According to r2SCAN on r2SCAN+rVV10 geometries, intact adsorbed HNMe2 on dried amorphous SiO2, with strained, exposed Si and 1.4 free OH per nm² (coverage 0.69 per nm²) (remark: one small patch, and a learned potential made the glass; the surface is metastable, as it has a lower form) has a ΔE_vac (adsorbate-covered minus adsorbate-free surface) of -1.11 eV.